Computed values

When Hf2LiMg2N6Ta (space group Fddd, #70) is calculated with DFT-PBEsol, the ρ_calc is 8.77 g/cm3 and the energy above the lowest-energy combination of other phases is 13 meV atom⁻¹.
We ran DFT-r2SCAN on Mg3Cr2F12 (space group P-421m) and found that its ρ_calc is 3.49 g/cm3, its energy above the lowest-energy combination of other phases is 28 meV atom⁻¹ and its E_coh is 4.80 eV per atom.
When Be3MgS6Zn2 (space group Pc, #7) is calculated with DFT-r2SCAN, the ρ_calc is 3.00 g/cm3, the energy above the lowest-energy combination of other phases is 39 meV atom⁻¹ and the E_coh is 3.99 eV per atom.
When O6Ta2Ti (space group P4_2/mnm, #136) is calculated with DFT-r2SCAN, the ρ_calc is 8.06 g/cm3, the energy above the lowest-energy combination of other phases is 24 meV atom⁻¹, the E_coh is 7.23 eV per atom and the DOS at the Fermi level is 0.07 per eV per atom.
We ran DFT-r2SCAN on Pd2GeSi (space group Pmc21) and found that its ρ_calc is 8.42 g/cm3, its energy above the lowest-energy combination of other phases is 59 meV atom⁻¹, its E_coh is 4.63 eV per atom and its DOS at the Fermi level is 0.25 per eV per atom.
We ran DFT-r2SCAN on Co3O6Y (space group C2/m, #12) and found that its ρ_calc is 5.60 g/cm3, its energy above the lowest-energy combination of other phases is 5 meV atom⁻¹ and its E_coh is 5.50 eV per atom.
We ran DFT-r2SCAN on Fe2SiTi (space group F-43m, #216) and found that its ρ_calc is 6.14 g/cm3, its energy above the lowest-energy combination of other phases is 239 meV atom⁻¹, its E_coh is 4.96 eV per atom and its DOS at the Fermi level is 0.78 per eV per atom.
We ran DFT-r2SCAN on Ti3O5 (space group C2/m) and found that its ρ_calc is 4.28 g/cm3, its energy above the lowest-energy combination of other phases is 4 meV atom⁻¹ and its DOS at the Fermi level is 0.25 per eV per atom. As measured, it has a density of 4.24 g/cm³ (monoclinic, theoretical density).
We ran DFT-r2SCAN on BaGa2Se3S (space group Ama2) and found that its ρ_calc is 4.53 g/cm3, its energy above the lowest-energy combination of other phases is 2 meV atom⁻¹ and its E_coh is 3.92 eV per atom.
We ran r2SCAN+rVV10 on CsBa4Ge3 (space group I4/mcm) and found that its ρ_calc is 4.86 g/cm3, its energy above the lowest-energy combination of other phases is 100 meV atom⁻¹, its E_coh is 3.25 eV per atom and its DOS at the Fermi level is 0.53 per eV per atom.
We ran r2SCAN+D4 on Bi4Sb2Te3 (space group P-3m1, #164) and found that its ρ_calc is 7.88 g/cm3, its energy above the lowest-energy combination of other phases is 5 meV atom⁻¹ and its DOS at the Fermi level is 0.06 per eV per atom.
When Mn15S15SrTe (space group R3m, #160) is calculated with DFT-HSE06, the ρ_calc is 4.22 g/cm3 and the energy above the lowest-energy combination of other phases is 87 meV atom⁻¹.
We ran DFT-HSE06 on As6Ca6Cu3RhZn2 (space group P-62m, #189) and found that its ρ_calc is 4.97 g/cm3 and its energy above the lowest-energy combination of other phases is 63 meV atom⁻¹.
When HgO36Sr11Zn24 (space group P2/m, #10) is calculated with DFT-HSE06, the ρ_calc is 6.17 g/cm3.
We ran BEEF-vdW on KSbO3-type BiKO3 and found that its ρ_calc is 5.48 g/cm3 and its energy above the lowest-energy combination of other phases is 26 meV atom⁻¹.
We ran r2SCAN+U on O6Sr2TiV (space group I4/mmm, #139) and found that its ρ_calc is 5.24 g/cm3 and its energy above the lowest-energy combination of other phases is 7 meV atom⁻¹.
We ran DFT-r2SCAN on Mg5O8Zn3 (space group I4/mmm, #139) and found that its ρ_calc is 4.89 g/cm3, its energy above the lowest-energy combination of other phases is 35 meV atom⁻¹ and its E_coh is 4.67 eV per atom.
When O9Ta3Y (space group P2_1/m, #11) is calculated with DFT-r2SCAN, the ρ_calc is 8.01 g/cm3, the energy above the lowest-energy combination of other phases is 1 meV atom⁻¹ and the E_coh is 7.43 eV per atom.
We ran DFT-r2SCAN on Cu2S (space group P6_322, #182) and found that its ρ_calc is 5.57 g/cm3, its energy above the lowest-energy combination of other phases is 4 meV atom⁻¹, its E_coh is 3.79 eV per atom and its DOS at the Fermi level is 0.08 per eV per atom. In experiments on Cu2S (chalcocite, P21/c), the density is 5.65 g/cm³ (typical value for natural mineral). In experiments on Cu2S (phase not stated), the cohesive energy is 3.55 eV per atom (heats of formation).
We ran r2SCAN+rVV10 on Ge2P2Se6 (space group R-3, #148) and found that its ρ_calc is 4.52 g/cm3, its energy above the lowest-energy combination of other phases is 60 meV atom⁻¹ and its E_coh is 3.30 eV per atom. In the lab, Ge2P2Se6 (amorphous) shows a density of 3.9 g/cm³ (glass).
When F6PbPt (space group R-3, #148) is calculated with r2SCAN+rVV10, the ρ_calc is 8.39 g/cm3, the energy above the lowest-energy combination of other phases is -145 meV atom⁻¹ and the E_coh is 3.85 eV per atom. As measured, F6PbPt (BaGeF6 type, R-3m) has a density of 7.98 g/cm³ (powder).
We ran DFT-r2SCAN on Bi2GeMoO8 (space group P2_1/m, #11) and found that its ρ_calc is 6.25 g/cm3, its energy above the lowest-energy combination of other phases is 41 meV atom⁻¹ and its E_coh is 4.79 eV per atom.
We ran r2SCAN+rVV10 on AcBrS (space group P2_1/c, #14) and found that its ρ_calc is 5.83 g/cm3, its energy above the lowest-energy combination of other phases is 4 meV atom⁻¹ and its E_coh is 5.29 eV per atom.
We ran DFT-r2SCAN on B3 AlP and found that its ρ_calc is 2.34 g/cm3, its energy above the lowest-energy combination of other phases is -589 meV atom⁻¹ and its E_coh is 4.24 eV per atom. Experimentally, it has a density of 2.4 g/cm³ (cubic, 300 K) and a cohesive energy of 4.26 eV per atom.